{"compound": "CH3CHOH adsorbate on Ru(0001)", "method": "rev-vdW-DF2", "Bader net charge Q_ads [e]": -0.23, "adsorption-induced work function change at a coverage of one adsorbate per 1.02 nm² [eV]": -0.65, "maximum harmonic vibrational wavenumber of the adsorbate [cm-1]": 3501}